Computed values

BeHg3Te4 (space group Amm2), Au substituting for Hg (site 2 of 2), 1 in 12; SG4; substitutional energy 0.52 eV